Q: What does r2SCAN give for Ca2F2Mg5O22Si8 in C2/m?
A: The electron effective mass me* at 8° from the (001) normal is 0.46 m₀, the electron effective mass along b is 0.48 m₀ and the effective mass of electrons at an angle of 8° to the crystallographic a axis is 0.51 m₀.

Task: estimate the r2SCAN+rVV10 result for LiNp2Te6Tl3 in C2/m.
Answer: electron effective mass at 6° from [10−1] 3.9 m₀, electron effective mass along b 8.2 m₀ and electron effective mass at 12° from [101] 9.9 m₀

Q: What does r2SCAN+U give for CrMoF5 in P21/c?
A: The electron effective mass along b is 3.2 m₀, the conduction-band effective mass along a is 3.5 m₀ and the me* (⊥ ab) is 40 m₀.

Q: What does r2SCAN+rVV10 give for CsKUS3 in C2/c?
A: The electron effective mass along a direction 2° from [001] is 3.9 m₀ and the mn* at 2° to the bc-plane normal is 49 m₀.

Q: What does r2SCAN+rVV10 give for Mo3Se4Te4W in P3m1?
A: The effective mass of conduction electrons within the a–b plane is 0.47 m₀.

Task: estimate the r2SCAN+rVV10 result for AgInMnTe3 in Cm.
Answer: electron effective mass along b 0.17 m₀, electron effective mass at 16° from [10−1] 0.26 m₀ and electron effective mass at 30° from [101] 0.38 m₀

Q: What does r2SCAN give for Ba3FeN3 in P63/m?
A: The effective mass of conduction electrons within the a–b plane is 2.8 m₀ and the me*[001] is 1.4 m₀.

Q: What does r2SCAN+U+rVV10 give for CoI6Pa in P-31m?
A: The me*[001] is 5.0 m₀.

Q: What does r2SCAN give for N4Pr2Pu in Pbam?
A: The me*[001] is 0.90 m₀ and the electron effective mass along b is 7.5 m₀.

Task: estimate the r2SCAN+U result for Ba3Hf2MoO9 in C2/m.
Answer: electron effective mass along b 0.51 m₀ and electron effective mass at 20° from [101] 0.65 m₀

Q: What does r2SCAN give for CsYBeF6 in P21/m?
A: The electron effective mass along b is 1.0 m₀, the electron effective mass at 6° from [101] is 1.0 m₀ and the electron effective mass at 14° from [10−1] is 1.2 m₀.

Q: What does r2SCAN+rVV10 give for ordered SnTe0.25Se0.75 in Pm?
A: The effective mass of electrons at an angle of 6° to the crystallographic a axis is 0.21 m₀, the electron effective mass along b is 0.24 m₀ and the electron effective mass me* at 6° from the (001) normal is 0.39 m₀.

Task: estimate the r2SCAN result for Ni3Rb2S4 in Fmmm.
Answer: conduction-band effective mass along a 0.83 m₀, me*[001] 1.7 m₀ and electron effective mass along b 2.1 m₀

Task: estimate the r2SCAN+rVV10 result for Cl2IIn in C2/m.
Answer: conduction-band effective mass along the [101] axis 0.80 m₀, conduction-band effective mass along the [10−1] axis 1.1 m₀ and electron effective mass along b 2.1 m₀

Q: What does r2SCAN+rVV10 give for Mg2P2Se6 in C2/m?
A: The electron effective mass along b is 0.44 m₀, the conduction-band effective mass along a is 0.45 m₀ and the me* (⊥ ab) is 2.5 m₀.

Task: estimate the r2SCAN+rVV10 result for Cl6CsCuI in P1.
Answer: me* at 5° from b 12 m₀ and electron effective mass at 16° from [111] 18 m₀

Q: What does r2SCAN+rVV10 give for CaPS4Tl in P21/m?
A: The me* (⊥ ab) is 0.48 m₀, the conduction-band effective mass along a is 0.74 m₀ and the electron effective mass along b is 0.81 m₀.

Q: What does r2SCAN+rVV10 give for Cl3H3NSc in P-1?
A: The electron effective mass at 17° from [11−1] is 3.7 m₀, the electron effective mass at 19° from [1−10] is 10 m₀ and the electron effective mass at 5° from [111] is 12 m₀.

Q: What does r2SCAN give for AcCsO8Se2 in P-3?
A: The effective mass of conduction electrons within the a–b plane is 0.59 m₀ and the me*[001] is 0.62 m₀.

Task: estimate the r2SCAN+U result for Mn2V3O8 in C2/m.
Answer: me*[001] 2.9 m₀ and electron effective mass along b 26 m₀

Task: estimate the r2SCAN result for LaN3Zn3 in P63/mmc.
Answer: effective mass of conduction electrons within the a–b plane 0.18 m₀ and me*[001] 0.25 m₀

Task: estimate the r2SCAN result for Cd2F9K3Pb in P-3m1.
Answer: effective mass of conduction electrons within the a–b plane 0.53 m₀ and me*[001] 0.55 m₀

Q: What does r2SCAN give for alpha-Hg2O7Te2?
A: The electron effective mass along b is 1.2 m₀, the electron effective mass at 2° from [101] is 1.3 m₀ and the electron effective mass at 4° from [10−1] is 2.6 m₀.

Q: What does r2SCAN+rVV10 give for ClO4PbRe in C2/m?
A: The electron effective mass along b is 2.6 m₀, the electron effective mass along a direction 6° from [001] is 3.4 m₀ and the mn* at 6° to the bc-plane normal is 5.4 m₀.

Task: estimate the r2SCAN+rVV10 result for C6H14N8O10S in C2/c.
Answer: electron effective mass along b 4.2 m₀ and mn* at 11° to the bc-plane normal 36 m₀

Q: What does r2SCAN+rVV10 give for C30H30O6S2 in C2?
A: The electron effective mass along b is 8.2 m₀, the electron effective mass me* at 7° from the (001) normal is 12 m₀ and the effective mass of electrons at an angle of 7° to the crystallographic a axis is 26 m₀.

Q: What does r2SCAN give for AcLi2OP in Cmcm?
A: The conduction-band effective mass along a is 0.39 m₀, the me*[001] is 0.41 m₀ and the electron effective mass along b is 2.0 m₀.

Task: estimate the r2SCAN+U result for ClO2SbV in P21/m.
Answer: electron effective mass along b 0.43 m₀, mn* at 4° to the bc-plane normal 0.84 m₀ and electron effective mass along a direction 4° from [001] 1.9 m₀

Task: estimate the r2SCAN result for BaBe2F8Zn in C2/m.
Answer: electron effective mass at 20° from [101] 0.58 m₀, electron effective mass along b 0.59 m₀ and electron effective mass along a direction 20° from [001] 0.65 m₀

Q: What does r2SCAN give for Fr2SrTa2O7 in I4/mmm?
A: The effective mass of conduction electrons within the a–b plane is 0.32 m₀.

Task: estimate the r2SCAN+rVV10 result for LiTe2Tl in I-42d.
Answer: effective mass of conduction electrons within the a–b plane 0.21 m₀ and me*[001] 0.30 m₀

Task: estimate the r2SCAN+rVV10 result for Na2SmTe4Y in P2/m.
Answer: electron effective mass along b 0.41 m₀, conduction-band effective mass along a 0.43 m₀ and me* (⊥ ab) 0.63 m₀